First-principles data

ωB97M-V/SMD//B3LYP-D4 run on the aqueous cleavage of the B-O bond of B(OH)2-OSi(OH)3 (a cluster model of borosilicate glass) by water (helped by H2PO4⁻), 3 further explicit waters, etchant at 1 mol/L, associative path (remark: this method missed its lab check) finished: ΔG(separated reactants → product complex) at 25 °C = 0.0 kJ/mol
ωB97M-V/C-PCM//B3LYP-D4 run on Si-O bond breaking by HF(aq) plus H3O⁺(aq) in SiO2 modeled as a SiF3-OSiH3 cluster, explicit solvation by 3 extra waters, 1 molar etchant in preassociated form, associative channel (remark: this method missed its lab check) finished: ΔG(separated reactants → product complex) at 25 °C = 50.3 kJ/mol